DFT results

Crystal & Symmetry & Case & Theory & Remark & Lowest phonon resonance frequency (sharp or broad resonance) in the scattering phase shifts [THz] \\
\hline
3C-SiC & F-43m & Ca on C's site, charge +2, Ca relaxed off the site & r2SCAN + T-matrix & not checked against measurements; the defect's scattering is probably a little low; a charged defect's resonance can depend on the cell's size & 3.8 \\